DFT results

O vacancy with added H near the amorphous Al2O3/amorphous InGaZn4O7 interface, 1.9 Å into the a-Al2O3 from interface 1 / TASK (remark: one site in one model; the passivant doesn't stay bonded at the defect; the same calculation in HSE06 missed its lab check) / thermodynamic charge-state transition energy (+3/+1) measured from the valence band top of amorphous InGaZn4O7: 1.79 eV
an O vacancy with added N near the interface of amorphous HfO2 on amorphous InGaZn4O7, 2.7 Å into the amorphous InGaZn4O7 from interface 1 / HSE06 hybrid DFT (remark: one site in one model; the glass itself may hold the carrier; this method missed its lab check) / thermodynamic charge-state transition energy (0/-1) measured from the valence band top of amorphous InGaZn4O7: 1.95 eV